crystal; space group; system; functional; result
barium thorium oxide; Pnma, No. 62; temperature: 300; Boltzmann equation in PET-MAD, on a structure that the potential relaxed and DFT didn't; "off-diagonal share of the lattice thermal conductivity at room temperature in an MLIP-based BTE calculation 22 %; τ_4ph⁻¹/τ_tot⁻¹ for heat-carrying phonons at room temperature (machine-learned potential, Boltzmann equation) 16 %; phonon MFP at 50% of cumulative κ_L at room temperature from the Boltzmann transport equation with an MLIP 5.6 nm"
BeMoO4; I-4; -; r2SCAN meta-GGA; average volume per atom 19 Å³/atom
Cs3Li2GeAs3; P-62m, No. 189; -; HSE06 hybrid DFT; calculated smallest direct band-gap energy E_g,dir 1.65 eV
LiAs2PO7; P21; -; r2SCAN meta-GGA; "density 3.29 g/cm3; cohesive energy E_c 4.54 eV/atom"